DFT results

With r²SCAN with semicore states, we obtain for an In atom (bonded to 6 O at 2.08 to 2.44 Å) in amorphous InGaO_x (In/Ga = 3/1) (defect-free quenched configuration #8) (remark: such values missed their lab check, which had only other elements; a learned potential made the glass) a ¹¹⁵In nuclear quadrupole coupling constant (C_Q) of 194 MHz.
Calculations on an In atom (bonded to 6 O at 2.14 to 2.32 Å) in amorphous InZnO_x (In/Zn = 1/3) (defect-free quenched configuration #7) with LAK on r²SCAN geometries (remark: such values missed their lab check, which had only other elements; a learned potential made the glass) yield a ¹¹⁵In nuclear quadrupole coupling constant (C_Q) of 85 MHz.
With r2SCAN, we obtain for an In atom (bonded to 6 O; to 5 O without the defect; 3.60 Å from the defect) at interstitial H (charge -1; as H on metal; nearest metals Zn at 1.7 Å, In at 1.9 Å, In at 3.1 Å, Zn at 3.2 Å and In at 3.2 Å) in amorphous In-Ga-Zn-O (In:Ga:Zn = 4:1:1) (remark: such values missed their lab check, which had only other elements; a learned potential made the glass; usually not the lowest form at this charge) a ¹¹⁵In nuclear quadrupole coupling constant (C_Q) of -196 MHz and an electric field gradient asymmetry parameter of 0.70.
Calculations on an In atom (bonded to 6 O at 2.12 to 2.22 Å) in amorphous In-Ga-Zn-O (In:Ga:Zn = 10:1:1) (defect-free quenched configuration #7) with LAK on r²SCAN geometries (remark: such values missed their lab check, which had only other elements; a learned potential made the glass) yield a ¹¹⁵In nuclear quadrupole coupling constant (C_Q) of 71 MHz.
With HSE06 on r²SCAN geometries, we obtain for an In atom (bonded to 6 O; 2.59 Å from the defect) at interstitial H (charge +1; as a hydroxyl; nearest metals In at 2.5 Å, In at 2.6 Å, In at 2.7 Å, In at 2.8 Å and Zn at 2.9 Å) in amorphous InZnO_x (In/Zn = 5/1) (remark: such values missed their lab check, which had only other elements; a learned potential made the glass) a ¹¹⁵In nuclear quadrupole coupling constant (C_Q) of 103 MHz.
With LAK on r²SCAN geometries, we obtain for an In atom (bonded to 5 O and 1 H; to 6 O without the defect; 1.96 Å from the defect) at an O vacancy holding two H (charge 0; as two H on metals; the missing O was bonded to 3 In and 1 Zn; nearest metals In at 2.0 Å, In at 2.1 Å, Zn at 2.5 Å, In at 2.6 Å and Zn at 3.2 Å) in amorphous In-Ga-Zn-O (In:Ga:Zn = 2:1:3) (remark: such values missed their lab check, which had only other elements; a learned potential made the glass) a ¹¹⁵In nuclear quadrupole coupling constant (C_Q) of 100 MHz.
Calculations on an In atom (bonded to 5 O; 3.67 Å from the defect) at interstitial H (charge +1; as a hydroxyl; nearest metals Ga at 2.5 Å, In at 2.7 Å, Zn at 2.7 Å, Zn at 2.7 Å and Zn at 2.9 Å) in amorphous In-Ga-Zn oxide (In:Ga:Zn = 1:1:2) with r2SCAN (remark: such values missed their lab check, which had only other elements; a learned potential made the glass) yield a ¹¹⁵In nuclear quadrupole coupling constant (C_Q) of -134 MHz and an electric field gradient asymmetry parameter of 0.84.
With r²SCAN with semicore states, we obtain for an In atom (bonded to 6 O at 2.08 to 2.35 Å) in amorphous InZnO_x (In/Zn = 2/1) (defect-free quenched configuration #6) (remark: such values missed their lab check, which had only other elements; a learned potential made the glass) a ¹¹⁵In nuclear quadrupole coupling constant (C_Q) of -216 MHz.
Calculations on an In atom (bonded to 5 O; to 6 O without the defect; 2.73 Å from the defect) at an O vacancy holding one H (charge +1; as H on metal; the missing O was bonded to 2 In, 1 Ga and 1 Zn; nearest metals Ga at 1.9 Å, Zn at 2.1 Å, In at 2.3 Å, In at 2.7 Å and In at 3.2 Å) in amorphous In-Ga-Zn-O (In:Ga:Zn = 3:2:1) with HSE06 on r²SCAN geometries (remark: such values missed their lab check, which had only other elements; a learned potential made the glass) yield a ¹¹⁵In nuclear quadrupole coupling constant (C_Q) of 202 MHz.
With r2SCAN, we obtain for an In atom (bonded to 5 O; to 6 O without the defect; 2.18 Å from the defect) at an O vacancy (charge 0; the missing O was bonded to 4 In; nearest metals In at 1.8 Å, In at 1.9 Å, In at 2.2 Å, In at 2.9 Å and In at 3.5 Å) in glassy In2O3 (remark: such values missed their lab check, which had only other elements; a learned potential made the glass; it may ionize in a larger cell) a ¹¹⁵In nuclear quadrupole coupling constant (C_Q) of -200 MHz and an electric field gradient asymmetry parameter of 0.82.
Calculations on an In atom (neighbours O at 2.06, 2.06, 2.07 and 2.17 Å; nearest metal Ga at 3.15 Å; 2.32 Å from the defect) at an O vacancy (charge +2; the missing O was bonded to 2 In and 1 Ga; nearest metals Ga at 2.0 Å, In at 2.3 Å, In at 2.6 Å, Ga at 2.9 Å and Ga at 3.7 Å) in amorphous InGaO_x (In/Ga = 2/1) with r2SCAN (remark: such values missed their lab check, which had only other elements; a learned potential made the glass) yield a ¹¹⁵In nuclear quadrupole coupling constant (C_Q) of 213 MHz and an electric field gradient asymmetry parameter of 0.33.
With r2SCAN, we obtain for an In atom (bonded to 5 O; 3.85 Å from the defect) at an O vacancy holding one H (charge -1; as H on metal; the missing O was bonded to 1 In and 3 Zn; nearest metals Zn at 1.9 Å, Zn at 2.0 Å, Zn at 2.1 Å, In at 2.6 Å and Zn at 3.1 Å) in amorphous InZnO_x (In/Zn = 1/5) (remark: such values missed their lab check, which had only other elements; a learned potential made the glass; metals trap two of the electrons, and in HSE06 such forms are almost never as stable as charge +1) a ¹¹⁵In nuclear quadrupole coupling constant (C_Q) of -41 MHz and an electric field gradient asymmetry parameter of 0.41.
Calculations on an In atom (bonded to 5 O; 3.65 Å from the defect) at an O vacancy (charge +2; the missing O was bonded to 2 In and 2 Zn; nearest metals In at 2.2 Å, Zn at 2.3 Å, Zn at 2.5 Å, In at 2.7 Å and Zn at 2.9 Å) in amorphous InZnO_x (In/Zn = 1/1) with r2SCAN (remark: such values missed their lab check, which had only other elements; a learned potential made the glass; includes a lasting rearrangement of the glass) yield a ¹¹⁵In nuclear quadrupole coupling constant (C_Q) of 344 MHz and an electric field gradient asymmetry parameter of 0.44.
With r2SCAN, we obtain for an In atom (bonded to 5 O; 3.64 Å from the defect) at interstitial H (charge -1; as H on metal; nearest metals Ga at 1.6 Å, Zn at 2.2 Å, Zn at 2.6 Å, Ga at 3.1 Å and Ga at 3.2 Å) in amorphous In-Ga-Zn oxide (In:Ga:Zn = 1:2:1) (remark: such values missed their lab check, which had only other elements; a learned potential made the glass; usually not the lowest form at this charge; includes a lasting rearrangement of the glass) a ¹¹⁵In nuclear quadrupole coupling constant (C_Q) of -84 MHz and an electric field gradient asymmetry parameter of 0.69.
Calculations on an In atom (bonded to 6 O; 3.55 Å from the defect) at an O vacancy (charge +2; the missing O was bonded to 2 In and 1 Ga; nearest metals Ga at 2.2 Å, In at 2.5 Å, Ga at 2.5 Å, In at 2.9 Å and In at 3.5 Å) in amorphous InGaO_x (In/Ga = 1/2) with HSE06 on r²SCAN geometries (remark: such values missed their lab check, which had only other elements; a learned potential made the glass) yield a ¹¹⁵In nuclear quadrupole coupling constant (C_Q) of 180 MHz.
With LAK on r²SCAN geometries, we obtain for an In atom (bonded to 6 O; 3.20 Å from the defect) at interstitial H (charge +1; as a hydroxyl; nearest metals Zn at 2.4 Å, Zn at 2.5 Å, Zn at 2.7 Å, Zn at 2.8 Å and Ga at 3.1 Å) in amorphous In-Ga-Zn oxide (In:Ga:Zn = 3:1:2) (remark: such values missed their lab check, which had only other elements; a learned potential made the glass) a ¹¹⁵In nuclear quadrupole coupling constant (C_Q) of -66 MHz.
Calculations on an In atom (bonded to 6 O; 3.44 Å from the defect) at an O vacancy holding one H (charge -1; as H on metal; the missing O was bonded to 2 In and 2 Zn; nearest metals Zn at 1.9 Å, In at 2.2 Å, In at 2.3 Å, Zn at 2.3 Å and Zn at 3.0 Å) in amorphous In-Ga-Zn-O (In:Ga:Zn = 3:1:1) with r2SCAN (remark: such values missed their lab check, which had only other elements; a learned potential made the glass; it may ionize in a larger cell; metals trap two of the electrons, and in HSE06 such forms are almost never as stable as charge +1) yield a ¹¹⁵In nuclear quadrupole coupling constant (C_Q) of -253 MHz and an electric field gradient asymmetry parameter of 0.38.
With r2SCAN, we obtain for an In atom (bonded to 5 O; 3.61 Å from the defect) at an O vacancy (charge 0; the missing O was bonded to 2 In and 1 Ga; nearest metals In at 1.6 Å, Ga at 1.7 Å, In at 2.4 Å, Zn at 3.3 Å and In at 3.6 Å) in amorphous In-Ga-Zn-O (In:Ga:Zn = 5:1:6) (remark: such values missed their lab check, which had only other elements; a learned potential made the glass; it may ionize in a larger cell) a ¹¹⁵In nuclear quadrupole coupling constant (C_Q) of 296 MHz and an electric field gradient asymmetry parameter of 0.47.
Calculations on an In atom (bonded to 6 O; 2.98 Å from the defect) at interstitial H (charge -1; as H on metal; nearest metals Zn at 1.8 Å, In at 2.0 Å, Zn at 2.8 Å, Zn at 3.0 Å and In at 3.0 Å) in amorphous InZnO_x (In/Zn = 1/2) with r2SCAN (remark: such values missed their lab check, which had only other elements; a learned potential made the glass; usually not the lowest form at this charge) yield a ¹¹⁵In nuclear quadrupole coupling constant (C_Q) of -102 MHz and an electric field gradient asymmetry parameter of 0.74.
With r2SCAN, we obtain for an In atom (bonded to 5 O; to 6 O without the defect; 1.98 Å from the defect) at an O vacancy (charge 0; the missing O was bonded to 3 In and 1 Ga; nearest metals In at 1.7 Å, In at 2.0 Å, In at 2.4 Å, Ga at 2.4 Å and Ga at 3.4 Å) in amorphous InGaO_x (In/Ga = 1/1) (remark: such values missed their lab check, which had only other elements; a learned potential made the glass) a ¹¹⁵In nuclear quadrupole coupling constant (C_Q) of -173 MHz and an electric field gradient asymmetry parameter of 0.63.
Calculations on an In atom (bonded to 5 O; 2.97 Å from the defect) at an O vacancy with one H 2.2 Å away (charge -1; as H on metal; the missing O was bonded to 1 In and 2 Ga; the metals nearest to the vacant site are Ga at 1.0 Å, Ga at 1.8 Å, In at 2.7 Å, In at 3.0 Å and Zn at 3.4 Å) in amorphous In-Ga-Zn-O (In:Ga:Zn = 2:1:1) with LAK on r²SCAN geometries (remark: such values missed their lab check, which had only other elements; a learned potential made the glass; metals trap two of the electrons, and in HSE06 such forms are almost never as stable as charge +1) yield a ¹¹⁵In nuclear quadrupole coupling constant (C_Q) of 181 MHz.
With r2SCAN, we obtain for an In atom (with a share of the trapped electrons; neighbours O at 2.16, 2.29, 2.31, 2.32 and 2.43 Å; nearest metal In at 2.92 Å; 1.91 Å from the defect) at an O vacancy holding one H (charge -1; as H on metal; the missing O was bonded to 4 In; nearest metals In at 1.8 Å, In at 1.9 Å, In at 2.1 Å, In at 2.8 Å and Ga at 3.7 Å) in amorphous In-Ga-Zn-O (In:Ga:Zn = 5:1:3) (remark: such values missed their lab check, which had only other elements; a learned potential made the glass; it may ionize in a larger cell; metals trap two of the electrons, and in HSE06 such forms are almost never as stable as charge +1) a ¹¹⁵In nuclear quadrupole coupling constant (C_Q) of 202 MHz and an electric field gradient asymmetry parameter of 0.78.
With LAK on r²SCAN geometries, we obtain for an In atom (bonded to 5 O at 2.04 to 2.52 Å) in amorphous phase of InGaZnO4 (3 K/ps quench) (defect-free quenched configuration #6) (remark: such values missed their lab check, which had only other elements; a learned potential made the glass) a ¹¹⁵In nuclear quadrupole coupling constant (C_Q) of -258 MHz.